Computed values

We ran DFT (PBEsol) on monoclinic Mg2CdZnS4 (space group Pm) and found that its hole mass (harmonic mean over directions) is 0.447 m_e, its shear modulus (Hill average) is 20.54 GPa and its Young's modulus (Hill average) is 55.60 GPa.

We ran DFT (PBE) on a 2D sheet of GaSb3Te6 (remark: doubtful) and found that its work function is 4.91 eV.

We ran DFT-LDA on hexagonal Ti2SiPb (space group P-6m2) and found that its volume is 18.7 Å³ per atom.

When rhombohedral ordered SnSe0.4Te0.6 (space group R-3m) (uniaxial [0001] strain of -1.2%) is calculated with r2SCAN meta-GGA, the mean transverse strain is 0.411 %.

When cubic MoC (space group Fm-3m) (in the VC lattice) is calculated with AM05, the bulk modulus is 665 GPa.

We ran HSE06 hybrid DFT on trigonal YAl3Ga2N6 (space group P3m1) (-2.4% (0001) biaxial strain) and found that its calculated smallest direct gap is 1.814 eV.

We ran MS2 on hcp Ta (space group P63/mmc) (remark: doubtful: it includes the strain energy of another functional's geometry) and found that its energy relative to the P42/mnm structure is 291.0 meV/atom.

When monoclinic GeSi11 (space group Cm) (+3.6% (001) biaxial strain) is calculated with r2SCAN meta-GGA, the calculated band gap is 0.30 eV.

We ran DFT (PBEsol) on Sn9Si3O16 (space group C222) (-1.5% biaxial strain in the (001) plane) and found that its hole mass (harmonic mean over directions) is 1.342 m_e, its energy relative to the unstrained cell is 3.832 meV/atom and its mean in-plane stress, positive in tension is -2.975 GPa.

We ran RPBE on monoclinic Sc3BN4 (space group Pm) (at a pressure of 9 GPa) and found that its hole mass (harmonic mean over directions) is 1.052 m_e.

When monoclinic Na3BN2 (space group P21/c) (-0.8% (100) biaxial strain) is calculated with r2SCAN meta-GGA, the calculated band gap is 2.29 eV.

When trigonal Cu2InAlO4 (space group P-3m1) (uniaxial [1-100] strain of +2.4%) is calculated with DFT (PBE), the mean transverse strain is -0.601 %.

When monoclinic Ga6Te2Se3S (space group Cm) is calculated with PET-OMAD-S+D3(BJ) (machine-learned potential), the formation energy is -0.44 eV per atom.

We ran MACE-MPA-0 (machine-learned potential) on monoclinic Zn3WN4 (space group P21) and found that its transverse speed of sound in a polycrystal is 2.341 km/s and its elastic Debye temperature is 332.5 K.

We ran GW (G₀W₀@PBE) on trigonal ordered In0.5Al0.5N (space group P3m1) (+1.5% strain along [0001], no Poisson relaxation) and found that its calculated band gap is 1.52 eV. Experiment gives In0.5Al0.5N (alloy, wurtzite, P63mc) an optical gap of 2.56 eV (film, sputtered on sapphire, degenerate n-type 10^20-10^21 cm-3, Burstein-Moss shifted).

When monoclinic NaSbSe2 (space group P2/c) is calculated with r2SCAN meta-GGA (remark: doubtful: it includes the strain energy of another functional's geometry), the formation energy is -0.75 eV per atom.